Calculated properties

Sn4AuAg5Sb4 (space group P-1); PET-MAD-S 1.6 (machine-learned potential) (remark: doubtful: the cells may differ in a second way, such as a distortion that only some of them made, so their differences needn't come from the stated change); V/N 24.2 Å^3/atom